## Mn<sub>2</sub>RuGa (P4/mmm, No. 123)
MS-B86bl results
remark: not the ground state
magnetic moment per atom: 1.40 μ_B/atom
lab value: Mn2RuGa (C1b, F-43m): saturation moment per atom 0.1 μB (cubic film)

## Re<sub>3</sub>FePdNi<sub>3</sub> (P4mm, No. 99), in the unit cell of Co<sub>3</sub>FePdNi<sub>3</sub>
HSE06 results
magnetic moment per atom: 0.55 μ_B/atom

## FrCrF6 (R-3m), spins alternating (10-11) planes
r2SCAN results
magnetic moment per atom: 0.00 μ_B/atom

## Co<sub>5</sub>Fe<sub>2</sub> (C2/m, No. 12)
r2SCAN results
magnetic moment per atom: 2.02 μ_B/atom

## VCo<sub>4</sub>Ga<sub>3</sub> (I4/mmm, No. 139)
PBEsol results
magnetic moment per atom: 0.28 μ_B/atom

## paramontroseite vanadium dioxide, +2% axial strain in the [001] direction
BEEF-vdW results
magnetic moment per atom: 0.33 μ_B/atom

## Cs<sub>2</sub>MnF<sub>6</sub> (cesium hexafluoromanganate(IV)) (P-3m1, No. 164), -1% (0001) biaxial strain
HSE06 results
magnetic moment per atom: 0.33 μ_B/atom

## Fe2ZnSn4 (R-3m)
OFR2 results
remark: not the ground state
magnetic moment per atom: 0.58 μ_B/atom

## Sc<sub>6</sub>IrCo<sub>5</sub> (Cmmm, No. 65), +3% axial strain in the [001] direction
PBEsol results
magnetic moment per atom: 0.05 μ_B/atom

## Hf<sub>2</sub>Fe<sub>2</sub>In (P4/mbm, No. 127)
PBEsol+SOC results
magnetic moment per atom: 0.50 μ_B/atom

## HfTiVSe<sub>6</sub> (Cm, No. 8), +3% axial strain along [010] at fixed cross-section
r2SCAN+D3(BJ) results
magnetic moment per atom: 0.14 μ_B/atom

## Co2AgCu (Pmma)
HSE06 results
remark: doubtful: the cells may be in different spin or electronic states, so their differences needn't come from the stated change
magnetic moment per atom: 1.01 μ_B/atom